{"formula": "α-cristobalite SiO2(101) with 4.9 single silanols per nm²", "case": "reaction O-VOCl2* + H2O + H2O → O-VOCl(OH)* + HCl + H2O (co-reactant's ligand exchange; following O-H* + VOCl3 → O-VOCl2* + HCl; the grafted V is bonded to one O of the surface), 1.63 nm² cell", "xc": "r2SCAN+rVV10", "remark": "this method missed its lab check on barriers", "activation barrier (from the adsorbed state) [eV]": 0.60, "transition-state energy (relative to the separated reactants) [eV]": -0.68, "reverse barrier (from the adsorbed products) [eV]": 0.03, "overall barrier (largest rise from any state to a later one, desorption included) [eV]": 1.34}